Calculated properties

* Pd at an Ni site in a-Ni50Zr50, mean over sites: DFT (r2SCAN) (remark: a learned potential made the glass) Bader charge of Pd -1.71 e, Bader volume of Pd 23.4 Å³, magnetic moment of Pd 0 μB, distance from Pd to its nearest atom 2.62 Å
* Nb4N3 [I4/mmm], Pd migration by the interstitial mechanism: DFT (r2SCAN) Bader charge of Pd (in the lowest state) -1.12 e, magnetic moment of Pd (in the lowest state) 0 μB, relaxation volume (in the lowest state) 15.5 Å³, shortest Pd-Nb distance (in the lowest state) 2.40 Å, shortest Pd-N distance (in the lowest state) 3.08 Å
* Pd at an Ta site in a-Ta50C25N25, mean over sites: DFT (r2SCAN) (remark: a learned potential made the glass) Bader charge of Pd -0.28 e, Bader volume of Pd 17.0 Å³, magnetic moment of Pd 0 μB, distance from Pd to its nearest atom 2.15 Å